First-principles data

CH<sub>3</sub>CH<sub>2</sub>C(O)CHCHCHC on Ru(0001) was studied in rev-vdW-DF2, where its minimum adsorbate–surface C–Ru distance equals 2.02 Å, its minimum adsorbate–surface O–Ru distance equals 2.06 Å, its r<sub>max</sub>(C–C), adsorbate-internal bonds equals 1.53 Å and its C–O bond length in the adsorbate equals 1.32 Å.